Calculated properties

1. Ru(0001) (clean surface), reaction Si(OH)(OtBu)3 → Si(OH)(OtBu)2* + OtBu* (Si(OH)(OtBu)3 = tris(tert-butoxy)(hydroxy)silane) at a full inhibitor layer of butanethiol (bound by BuSH → C4H9S* + ½ H2; 5.7 per nm²), less one molecule per cell,, lateral cell area: 1.57 nm²: optB88-vdW//r2SCAN+rVV10 (remark: not checked against measurements; from a constrained structure, not a true saddle) transition-state level, with the zero of energy at the separated reactants 6.12 eV, activation energy from the adsorbed state 7.16 eV, change in transition-state energy on inhibition, inhibited minus uninhibited, most favourable site on each surface 7.12 eV
2. clean TiN(100) surface, reaction CCTBA → Co2(CO)5(C6H10)* + CO* (CCTBA = dicobalt hexacarbonyl tert-butylacetylene) at a full inhibitor layer of butanethiol (bound by BuSH → C4H9S* + ½ H2; 5.6 per nm²), lateral cell area: 1.78 nm²: optB88-vdW//r2SCAN+rVV10 (remark: not checked against measurements; from a constrained structure, not a true saddle; the reference layer relaxed to a lower form) transition-state level, with the zero of energy at the separated reactants 5.85 eV, change in transition-state energy on inhibition, inhibited minus uninhibited, most favourable site on each surface 7.61 eV
3. a-SiO2 (4.1 OH/nm²), reaction O-H* + Ru(EtCp)2 → O-Ru(EtCp)* + EtCpH (Ru(EtCp)2 = bis(ethylcyclopentadienyl)ruthenium) at a full inhibitor layer of (dimethylamino)dimethyl(octyl)silane (bound by SiMe2(nOct)(NMe2) + H* → SiC10H23* + C2H7N; 2.8 per nm²), lateral cell area: 1.45 nm²: ωB97M-V//r2SCAN+rVV10 (remark: not checked against measurements; from a constrained structure, not a true saddle; one patch of a glass that a learned potential made; the slab has a lower form) transition-state level, with the zero of energy at the separated reactants 6.50 eV, activation energy from the adsorbed state 7.76 eV
4. a-HfO2 (6.7 OH/nm²), reaction Hf(NMe2)4 → HfC8H24N4(H)* (in which the surface's O-H bond parts, with what it took from the surface in brackets; Hf(NMe2)4 = tetrakis(dimethylamido)hafnium) at a full inhibitor layer of dichlorodimethylsilane (bound by SiMe2Cl2 + H* → SiC2H6Cl* + HCl; 3.3 per nm²), less one molecule per cell,, lateral cell area: 1.19 nm²: ωB97M-V//r2SCAN+rVV10 (remark: not checked against measurements; one patch of a glass that a learned potential made) transition-state level, with the zero of energy at the separated reactants 0.01 eV, activation energy from the adsorbed state 0.89 eV
5. bare W(110), reaction [C5H14NSi]* + Si(OH)(OtBu)3 → OH* + [C5H14NSi]Si(OtBu)3* (Si(OH)(OtBu)3 = tris(tert-butoxy)(hydroxy)silane) at a full inhibitor layer of (dimethylamino)trimethylsilane (bound by SiMe3(NMe2) → SiC5H14N* + ½ H2; 2.0 per nm²), less one molecule per cell,, 1.48 nm² cell: r2SCAN+rVV10 (remark: not checked against measurements; from a constrained structure, not a true saddle) transition-state level, with the zero of energy at the separated reactants 2.34 eV, activation energy from the adsorbed state 3.76 eV
6. Cu(111) (clean surface), reaction [C6H6N]* + AlHMe2 → Me* + [C6H6N]AlHMe (AlHMe2 = hydridodimethylaluminium) at a full inhibitor layer of aniline (bound by aniline → C6H6N* + ½ H2; 5.4 per nm²), lateral cell area: 1.48 nm²: optB88-vdW//r2SCAN+rVV10 (remark: not checked against measurements; a lower path may exist; an inhibitor lifts off the surface, over an unknown barrier; includes a rearrangement of the surface; its electronic state is in doubt; the top may be a constrained point on the way into the layer) transition-state level, with the zero of energy at the separated reactants 3.23 eV